Simulation summary

MgZr4Cu [P4/mmm] was studied in MACE-MPA-0 (machine-learned potential), where its incompressibility equals 69 GPa.
Within GGA-PBEsol, BaEu2Cu6Al3 [C2/m] is found to have an incompressibility of 59 GPa.
ordered Al0.75In0.25O [#38] was studied in MACE-MPA-0+D3(BJ) (machine-learned potential) (remark: doubtful: the cell is unstable against strain in DFT), where its incompressibility equals 125 GPa.
Cd2Zn2Y2Mg [#12] was studied in HSE, where its incompressibility equals 59 GPa.
Within HSE, MgZn2V2O8 [C2/m] is found to have an incompressibility of 127 GPa.
GaSc2YO [#63] was studied in GGA-PBEsol, where its incompressibility equals 96 GPa.
Al4CuPt [#12] was studied in GGA-PBEsol, where its incompressibility equals 118 GPa.
ordered Zr0.5Ti0.5As [#164] was studied in GGA-PBEsol, where its incompressibility equals 129 GPa.
Pt3Co8 [#12] was studied in GGA-PBEsol, where its incompressibility equals 246 GPa.
Within GGA-PBEsol, Sc6SbSe5 [#12] is found to have an incompressibility of 86 GPa.
NiCs2Cl5 [#107] was studied in r²SCAN, where its incompressibility equals 12 GPa.
Within GGA-PBEsol, LaPo [#225] is found to have an incompressibility of 55 GPa.
Sn2Al3CoLa3 [#189] was studied in MACE-MPA-0 (machine-learned potential), where its incompressibility equals 59 GPa.
Fe5Ge [#164] was studied in GGA-PBEsol, where its incompressibility equals 204 GPa.
Al5AsSe4 [#71] was studied in r²SCAN, where its incompressibility equals 72 GPa.
Within SevenNet-0 (machine-learned potential), CdNaCsO2 [#15] is found to have an incompressibility of 41 GPa.
Within r²SCAN, CuBaAs [#187] is found to have an incompressibility of 57 GPa.
Within PET-OMat-S (machine-learned potential), Al3CuLiNiY3 [#190] is found to have an incompressibility of 69 GPa.
Within PET-OMAD-S (machine-learned potential), Ir3VTi2 [#123] is found to have an incompressibility of 244 GPa.
Within MACE-MPA-0 (machine-learned potential), Sc4Pt2CuZn [R-3m] is found to have an incompressibility of 99 GPa.
ordered Hf0.4Zr0.6Se2 [#12] was studied in rVV10, where its incompressibility equals 36 GPa.
Within GGA-PBEsol, ordered Rb0.5Na0.5Mg0.25Cd0.75Bi [#42] is found to have an incompressibility of 17 GPa.
Within GGA-PBEsol, Nb2HfB4 [#71] is found to have an incompressibility of 272 GPa.
Within GGA-PBEsol, Pd4Mo4WV7 [#107] is found to have an incompressibility of 227 GPa.